Zr2O2TeS in Cm by rev-vdW-DF2 => energy of mixing from ZrOTe and ZrOS in the P63mc structure 43.58 meV/atom